| Crystal | Theory | ξ_0 (clean limit, r2SCAN + any SOC correction) [nm] | λ × mean-squared phonon energy from r2SCAN (SOC correction included, if any) [meV²] | Logarithmic average phonon frequency ω_log in r2SCAN, including any spin-orbit correction [meV] |
|---|---|---|---|---|
| rock-salt tin antimonide | Eliashberg theory (on r2SCAN's linear response, with PBEsol's spin-orbit correction) | 441 | 82 | 10.2 |